When Au8Ge2Bi (C2/m) is calculated with r2SCAN meta-GGA, the zz component of the Ge electric-field-gradient tensor in its principal axis system is 4.47 ×10²¹ V/m².
When tetragonal Ir$_2$MoNb (P4/mmm) is calculated with r2SCAN meta-GGA, the zz component of the Mo electric-field-gradient tensor in its principal axis system is 1.00 ×10²¹ V/m², the magnitude of C$_Q$(Mo) is 0.532 MHz, the highest ν$_{NQR}$(Mo) is 0.160 MHz, the zz component of the Ir electric-field-gradient tensor in its principal axis system is 3.27 ×10²¹ V/m² and the iridium electric field gradient (EFG) asymmetry parameter is 0.64.
We ran r2SCAN meta-GGA on hexagonal AuTiZn (P6$_3$/mmc) and found that its zz component of the Au electric-field-gradient tensor in its principal axis system is 28.1 ×10²¹ V/m² and its gold electric field gradient (EFG) asymmetry parameter is 0.04.
When tetragonal AuHf$_2$NV (P4/mmm) is calculated with r2SCAN meta-GGA, the zz component of the Au electric-field-gradient tensor in its principal axis system is -9.02 ×10²¹ V/m², the gold electric field gradient (EFG) asymmetry parameter is 0.00, the magnitude of C$_Q$(Au) is 119 MHz and the highest ν$_{NQR}$(Au) is 59.7 MHz.
When IrGa3 (Imm2) is calculated with r2SCAN meta-GGA, the zz component of the Ir electric-field-gradient tensor in its principal axis system is 17.5 ×10²¹ V/m², the iridium electric field gradient (EFG) asymmetry parameter is 0.51, the magnitude of C$_Q$(Ir) is 345 MHz and the highest ν$_{NQR}$(Ir) is 180 MHz.
When tetragonal Co$_2$Ir$_2$TaTiZn$_2$ (P-4m2) is calculated with r2SCAN meta-GGA, the zz component of the Ir electric-field-gradient tensor in its principal axis system is 1.08 ×10²¹ V/m², the iridium electric field gradient (EFG) asymmetry parameter is 0.83, the magnitude of C$_Q$(Ir) is 21.4 MHz and the highest ν$_{NQR}$(Ir) is 11.9 MHz.
When monoclinic Bi$_2$MnO$_8$Te (C2/m) is calculated with r2SCAN+U, the zz component of the Bi electric-field-gradient tensor in its principal axis system is -7.38 ×10²¹ V/m², the bismuth electric field gradient (EFG) asymmetry parameter is 0.33, the magnitude of C$_Q$(Bi) is 75.3 MHz, the highest ν$_{NQR}$(Bi) is 12.4 MHz, the zz component of the Mn electric-field-gradient tensor in its principal axis system is -6.20 ×10²¹ V/m² and the manganese electric field gradient (EFG) asymmetry parameter is 0.79.
We ran r2SCAN meta-GGA on rhombohedral AcPt$_2$Th (R-3m) and found that its zz component of the Pt electric-field-gradient tensor in its principal axis system is -0.19 ×10²¹ V/m² and its platinum electric field gradient (EFG) asymmetry parameter is 0.00.
We ran r2SCAN meta-GGA on Ba2PtGe (Amm2) and found that its zz component of the Pt electric-field-gradient tensor in its principal axis system is -41.3 ×10²¹ V/m², its platinum electric field gradient (EFG) asymmetry parameter is 0.01 and its germanium electric field gradient (EFG) asymmetry parameter is 0.91.
When orthorhombic CuHfPt$_2$ (Pmmn) is calculated with r2SCAN meta-GGA, the zz component of the Hf electric-field-gradient tensor in its principal axis system is 9.71 ×10²¹ V/m², the hafnium electric field gradient (EFG) asymmetry parameter is 0.10, the magnitude of C$_Q$(Hf) is 791 MHz, the highest ν$_{NQR}$(Hf) is 169 MHz, the zz component of the Pt electric-field-gradient tensor in its principal axis system is -10.8 ×10²¹ V/m² and the platinum electric field gradient (EFG) asymmetry parameter is 0.38.
We ran r2SCAN meta-GGA on monoclinic AuNb$_4$Ta (P2/m) and found that its zz component of the Au electric-field-gradient tensor in its principal axis system is 3.11 ×10²¹ V/m² and its gold electric field gradient (EFG) asymmetry parameter is 0.59.
When monoclinic Ge$_4$Ir$_2$Pt (C2/m) is calculated with r2SCAN meta-GGA, the zz component of the Ir electric-field-gradient tensor in its principal axis system is 12.2 ×10²¹ V/m², the iridium electric field gradient (EFG) asymmetry parameter is 0.97, the magnitude of C$_Q$(Ir) is 240 MHz, the highest ν$_{NQR}$(Ir) is 138 MHz, the zz component of the Pt electric-field-gradient tensor in its principal axis system is 13.3 ×10²¹ V/m² and the platinum electric field gradient (EFG) asymmetry parameter is 0.31.
We ran r2SCAN meta-GGA on IrP2 (P21/c) and found that its zz component of the Ir electric-field-gradient tensor in its principal axis system is 20.8 ×10²¹ V/m², its iridium electric field gradient (EFG) asymmetry parameter is 0.75, its magnitude of C$_Q$(Ir) is 411 MHz and its highest ν$_{NQR}$(Ir) is 224 MHz.
When tetragonal Au$_2$Cu$_4$Pt (I4/mmm) is calculated with r2SCAN meta-GGA, the zz component of the Au electric-field-gradient tensor in its principal axis system is -23.5 ×10²¹ V/m², the gold electric field gradient (EFG) asymmetry parameter is 0.69, the magnitude of C$_Q$(Au) is 311 MHz and the highest ν$_{NQR}$(Au) is 167 MHz.
When monoclinic Ag$_2$AuCsTe$_2$ (C2/m) is calculated with r2SCAN+rVV10, the zz component of the Au electric-field-gradient tensor in its principal axis system is -23.1 ×10²¹ V/m² and the gold electric field gradient (EFG) asymmetry parameter is 0.16.
When hexagonal Al$_3$LaPt$_2$ (P6/mmm) is calculated with r2SCAN meta-GGA, the zz component of the Pt electric-field-gradient tensor in its principal axis system is -12.3 ×10²¹ V/m² and the platinum electric field gradient (EFG) asymmetry parameter is 0.00.